* L12 FeNi3 (Pm-3m), (1 1 1)-oriented surface, film thickness 6.0 Å: GGA-PBEsol work function Φ 5.18 eV
* In2CN (R-3m), neutral point defect V(N), 28-atom simulation cell, with respect to the elemental phases: SevenNet-l3i5 (machine-learned potential) defect formation enthalpy ΔHf -1.87 eV
* VHfO4 (Pc), (0 1 0)-oriented surface, film thickness 4.9 Å: GGA-PBE calculated bandgap energy 0.29 eV
* ordered Cd0.5Zn0.5Se0.5Te0.5 (R3m), (11-20)-oriented surface, film thickness 4.4 Å: GGA-PBE average nearest-neighbor distance ⟨dNN⟩ 2.514 Å, film thickness (nucleus to nucleus) 2.668 Å, minimum distance between any two atoms 2.426 Å
* InTe (P-6m2), freestanding sheet, 1L: SevenNet-0+D3(BJ) (machine-learned potential) cleavage energy Ecl 0.33 J m-2
* AlInO3 (C2/m): MACE-MPA-0+D3(BJ) (machine-learned potential) V/N 12.0 Å3/atom
* orthorhombic NiGe (Pnma): GGA-PBE electronic DOS in a window of about ±0.2 eV centered on the Fermi energy 0.299 states/eV per atom
* ordered WS0.5SeTe0.5 (P3m1), point defect P(Se) (site 2 of 2), P doping level: 5.56%: r2SCAN+D3(BJ) total magnetic moment per cell 1.002 μB, maximum spin magnetic moment on a single atom 0.151 μB